Simulation summary

Crystal & Space group & Case & Theory & Remark & Mean electron effective mass [m_e] \\
\hline
cubic CaGa$_2$O$_4$ & Fd$\bar{3}$m & - & HSE06 with spin-orbit coupling where it matters & - & 0.33 \\
InGe2Te & P-3m1 & carriers: both & HSE06 with spin-orbit coupling where it matters, over all directions & - & 0.10 \\
tetragonal Na$_2$HgGeS$_4$ & I$\bar{4}$2m & - & r2SCAN, without spin-orbit coupling, over all directions & - & 0.25 \\
tetragonal Sm$_2$O$_2$Te & I4/mmm & - & HSE06 with spin-orbit coupling where it matters, over all directions & without spin-orbit coupling & 2.46 \\
AlHTe & Pbca & - & r2SCAN & - & 0.38 \\
orthorhombic ZnIn$_2$As$_2$Br$_2$ & Pmn2$_1$ & - & r2SCAN, without spin-orbit coupling & - & 0.16 \\
orthorhombic Zr$_3$SnO$_8$ & Pmmm & - & r2SCAN & - & 0.46 \\
orthorhombic Li$_2$GeS$_3$ & Cmc2$_1$ & - & r2SCAN, without spin-orbit coupling, over all directions & - & 0.84 \\